Calculated properties

| crystal | space group | system | theory | result |
|---|---|---|---|---|
| α-Al2O3 | R-3c, rhombohedral | complex formed by a La-on-Al substitution and a C-on-O substitution (La_Al–C_O), charge -1, spin 1/2, about C1 symmetry, nucleus: Al with 5 O at 1.84 to 2.07 Å and 1 C at 1.91 Å, 1.91 Å from the atom with the most spin | DFT-HSE06 | quadrupole coupling eQVzz/h of ²⁷Al -14.3 MHz; field-gradient asymmetry η 0.48; net spin on the atom (in its Voronoi cell) 0.011 electrons; net s spin on the atom (in its PAW sphere) -0.004 electrons; net d spin on the atom (in its PAW sphere) 0.004 electrons |
| wurtzite AlN | P63mc, hexagonal | complex formed by a Zn-on-Al substitution and an O-on-N substitution (Zn_Al–O_N), charge +1, spin 1/2, about Cs symmetry, nucleus: Al with 4 N at 1.87 to 1.91 Å, 1.91 Å from the atom with the most spin, mean of 2 alike | DFT-HSE06 | quadrupole coupling eQVzz/h of ²⁷Al 4.61 MHz; field-gradient asymmetry η 0.49; net spin on the atom (in its Voronoi cell) -0.004 electrons; net s spin on the atom (in its PAW sphere) -0.002 electrons; net p spin on the atom (in its PAW sphere) -0.004 electrons; net d spin on the atom (in its PAW sphere) 0.003 electrons |